Computed values

crystal; symmetry; system; theory; calculated band-gap energy [eV]
BeHg3S4; P-43m; -; vdW-DF2; 0.00
TiSHCl; R3m; (0001)-plane biaxial strain: +1.6%, cell clamped out of plane; rVV10; 1.15
PbS2; P42/nmc; -; B3PW91; 0.00
rock-salt AmP; -; -; HSE; 0.00
La4AsPTe2; Pmm2; -2% equibiaxial strain in (001); HSE; 0.00
HfTiVSe6; P3m1; -; rev-vdW-DF2; 0.00
BaSrScBiO6; R3; -; GW (G₀W₀@r2SCAN); 4.15
Mg4Pd3Cu; Cmmm; -; HSE; 0.00